{"formula": "(11-20)-oriented MgPbSe2 surface", "sg": "R3m", "case": "t_film = 8.0 Å", "xc": "mBEEF", "VBM depth below vacuum [eV]": 5.16}
{"formula": "(010)-oriented Rb2AgCl7 surface", "sg": "C2/m", "case": "t_film = 13.7 Å", "xc": "mBEEF", "VBM depth below vacuum [eV]": 7.38}
{"formula": "ZrGeSeTe3", "sg": "Cmc21", "case": "2D sheet, 2 layers thick", "xc": "rVV10", "VBM depth below vacuum [eV]": 4.92}
{"formula": "(11-20)-oriented InAl3P2Sb2 surface", "sg": "R3m", "case": "t_film = 4.2 Å", "xc": "DFT (PBEsol)", "VBM depth below vacuum [eV]": 5.43}
{"formula": "(100)-oriented AcOBr surface", "sg": "P4/nmm", "case": "t_film = 10.7 Å", "xc": "r²SCAN+D3(BJ)-ATM", "VBM depth below vacuum [eV]": 5.53}
{"formula": "(001)-oriented KNaZnSe2 surface", "sg": "C2/c", "case": "t_film = 10.8 Å", "xc": "HSE06 hybrid DFT", "VBM depth below vacuum [eV]": 5.19}
{"formula": "(010)-oriented ordered In0.25Al0.75P surface", "sg": "Cm", "case": "t_film = 9.8 Å", "xc": "r²SCAN+D4", "VBM depth below vacuum [eV]": 5.83}
{"formula": "Ga3AlPSb3", "case": "thin (11-20)-oriented layer, film thickness ~8 Å, plane indexed on the ordered lattice, As replacing the outermost Sb atoms", "xc": "r2SCAN meta-GGA", "VBM depth below vacuum [eV]": 5.35}
{"formula": "(001)-oriented Cu2HfS2Se surface", "sg": "C2/m", "case": "t_film = 6.6 Å", "xc": "HSE06 hybrid DFT", "VBM depth below vacuum [eV]": 4.95}
{"formula": "In2Ga2S3Se", "sg": "Cm", "case": "sheet, 1 layer", "xc": "DFT-LDA", "remark": "doubtful", "VBM depth below vacuum [eV]": 6.39}
{"formula": "(001)-oriented PbZrO3 surface", "sg": "P21/c", "case": "t_film = 11.3 Å", "xc": "r²SCAN+rVV10", "VBM depth below vacuum [eV]": 5.91}
{"formula": "MgHN", "sg": "Ama2", "case": "(110) surface, 7.0 Å film", "xc": "WC", "VBM depth below vacuum [eV]": 4.57}
{"formula": "TiCl2", "sg": "C2/m", "case": "sheet, 2 layers", "xc": "HSE06+D3", "VBM depth below vacuum [eV]": 5.14}
{"formula": "CsLi2BiBr6", "sg": "R-3", "case": "(11-20) surface, 10.4 Å film", "xc": "HSE06 hybrid DFT", "VBM depth below vacuum [eV]": 7.36}
{"formula": "As5P", "sg": "Aem2", "case": "2D sheet, 1-layer slab", "xc": "r²SCAN+D3(BJ)", "remark": "doubtful", "VBM depth below vacuum [eV]": 4.47}
{"formula": "(100)-oriented β-TaNO surface", "case": "t_film = 9.8 Å", "xc": "DFT (PBEsol)", "VBM depth below vacuum [eV]": 6.85}
{"formula": "(010)-oriented ScIn3S6 surface", "sg": "P21/m", "case": "t_film = 5.7 Å", "xc": "HISS", "VBM depth below vacuum [eV]": 7.31}
{"formula": "(100)-oriented BaMnAs2O8 surface", "sg": "C2/m", "case": "t_film = 12.1 Å", "xc": "HISS", "remark": "not the ground state", "VBM depth below vacuum [eV]": 8.13}
{"formula": "CdI2", "sg": "R-3m", "case": "2D sheet, 3 layers thick", "xc": "rVV10", "VBM depth below vacuum [eV]": 6.37}
{"formula": "VCdI4", "case": "2D sheet", "xc": "r2SCAN meta-GGA", "VBM depth below vacuum [eV]": 5.46}
{"formula": "(100)-oriented Ga3PAs2 surface", "sg": "C2", "case": "t_film = 11.8 Å", "xc": "r2SCAN meta-GGA", "VBM depth below vacuum [eV]": 5.26}
{"formula": "(001)-oriented YSeO3F surface", "sg": "P21/c", "case": "t_film = 7.0 Å", "xc": "DFT-LDA", "VBM depth below vacuum [eV]": 6.87}
{"formula": "SiP", "sg": "R3m", "case": "sheet, 1 layer", "xc": "r²SCAN+D3(BJ)", "VBM depth below vacuum [eV]": 6.18}
{"formula": "ScTaS4", "sg": "P2/m", "case": "2D sheet, 1-layer slab", "xc": "sX-LDA", "remark": "doubtful: this k-mesh is coarse for a metal", "VBM depth below vacuum [eV]": 6.65}